DFT results

crystal & symmetry & theory & result \\
\hline
In4GaI5 & I4/m & r2SCAN+rVV10 & absolute value of eQV_zz/h at the gallium nucleus 7.25 MHz; maximum gallium nuclear quadrupole resonance (NQR) frequency 3.62 MHz \\
Mo$_3$Mn$_3$Si$_2$ & R32, rhombohedral & r²SCAN & absolute value of eQV_zz/h at the manganese nucleus 16.6 MHz; maximum manganese nuclear quadrupole resonance (NQR) frequency 4.70 MHz; EFG tensor eigenvalue V$_{zz}$ for Si -0.33 ×10²¹ V/m²; silicon electric field gradient (EFG) asymmetry parameter 0.21 \\
Cs$_2$Re$_2$S$_5$ & R-3c, rhombohedral & r2SCAN+rVV10 & absolute value of eQV_zz/h at the rhenium nucleus 506 MHz; maximum rhenium nuclear quadrupole resonance (NQR) frequency 152 MHz \\
Sc$_3$Cu$_2$In & P4/mmm, tetragonal & r²SCAN & absolute value of eQV_zz/h at the indium nucleus 134 MHz; maximum indium nuclear quadrupole resonance (NQR) frequency 22.3 MHz \\